First-principles data

zinc blende GaAs (F-43m), tin dopant on a gallium site adjacent to a gallium-site vacancy, charge -1, spin 1/2, about C1 symmetry, nucleus: As with 4 Ga at 2.45 to 2.48 Å, 4.07 Å from the atom with the most spin, the higher in isotropic coupling's size of 2 such
functional: HSE06
remark: probably depends on the cell's size; sensitive to the k-mesh; the isotropic part lacks core polarization; in a test radical the isotropic part was over 25% off the all-electron value
⁷⁵As isotropic hyperfine coupling constant a$_{iso}$: 22.0 MHz
⁷⁵As anisotropic hyperfine constant b (A∥ = a + 2b): 19.1 MHz